Computed values

When a neutral missing Si atom in Na2MnSiSe4 (P-4) (32-site supercell, all Δμ = 0 relative to the elemental phases) is calculated with DFT (PBEsol), the defect formation energy is 2.6 eV.